DFT results

[optB86b-vdW] Sn2VMo2S10 in P-3m1: electronic density of states near the Fermi level (within about 0.4 eV) = 0.444 states/eV per atom, DOS spin polarization near EF = 30.38 %, highest spin magnetic moment among all atomic sites = 1.162 μ_B